Calculations on the band of the torsion of OH bonded to Si (one mode per cell) at the reacting site after the step O-H* + SiPh(OMe)3 → O-SiPh(OMe)2* + MeOH on Q³ α-cristobalite SiO$_{2}$(101) surface (4.9 SiOH nm⁻²) (cell area 1.6 nm²) with rev-vdW-DF2 (remark: not checked against measurements; the product may have lower forms) yield an IR intensity per cell from the dynamic dipole normal to the surface of 0.2 km/mol.